Formula  Space group  System  Method  Remark  Isotropic ²⁹Si hyperfine coupling a [MHz]  Axial ²⁹Si hyperfine coupling b (A∥ = a + 2b) [MHz]
diamond cubic Si  Fd-3m  S on Si's site next to Te on Si's site, charge +1, spin 1/2, about Cs symmetry, nucleus: Si with 4 Si at 2.35 to 2.36 Å, 3.87 Å from the atom with the most spin  DD-PBE0 on HSE06 geometries  probably depends on the cell's size; sensitive to the k-mesh; the isotropic part lacks core polarization  -16.6  -0.58
4H-SiC  P63mc  Sc on Si's site next to interstitial O, 4H polytype, charge 0, spin 1/2, on the quasi-cubic site of Si, about Cs symmetry, nucleus: Si with 1 O at 1.66 Å and 3 C at 1.84 to 1.86 Å, 2.66 Å from the atom with the most spin  DD-PBE0 on HSE06 geometries  the isotropic part lacks core polarization  -34.2  -4.54